Formula, Space group, System, Theory, Remark, Result
ZrGe₂S₅Te, "Cm, monoclinic", -, LDA, -, ΔH_mix relative to Ge₃S₅Te (P31m) and Zr₃S₅Te (P31m) 66.37 meV/atom; largest normal-mode wavenumber at the simulation cell's Brillouin-zone center 370.8 1/cm
Ca₂Y₂AgAuTe₆, "Amm2, orthorhombic", "+2% equibiaxial strain in (001), other strain components zero", r2SCAN, without LO-TO splitting, highest Γ-point phonon frequency 173 1/cm
Al₂B₅N₆P, "R3m, rhombohedral", -, r2SCAN, -, calculated E_g 0.00 eV
LaTi₂PdRh, "I4mm, tetragonal", -, PBEsol, without LO-TO splitting, highest Γ-point phonon frequency 270 1/cm
Lu₂Ni₂Te, "P6̄m2, hexagonal", -, r2SCAN, -, D(E) averaged from about 0.2 eV below to about 0.2 eV above E_F 0.998 states/eV per atom; Hill-averaged shear modulus G_H 31.04 GPa; isotropic Young's modulus in the Voigt–Reuss–Hill (VRH) scheme 83.32 GPa; C11 125.6 GPa; C12 71.78 GPa; C13 66.19 GPa
AgAl₃, "Pmmm, orthorhombic", -, BEEF-vdW, -, D(E) averaged from about 0.2 eV below to about 0.2 eV above E_F 0.328 states/eV per atom
Fe₃Ni₃Zn₂C₂, "Fmmm, orthorhombic", -, PBEsol, -, ΔH_mix relative to Fe₃ZnC (Pm3̄m) and Ni₃ZnC (Pm3̄m) 6.215 meV/atom; polycrystalline Poisson's ratio ν (Hill average) 0.302; longitudinal sound velocity v_l (polycrystalline) 6.669 km s⁻¹; polycrystalline shear wave velocity 3.550 km s⁻¹; Debye temperature Θ_D from the average sound velocity 543.5 K
Li2BaGeO4, I-42m, -, r2SCAN, -, average volume per atom 13.0 Å^3/atom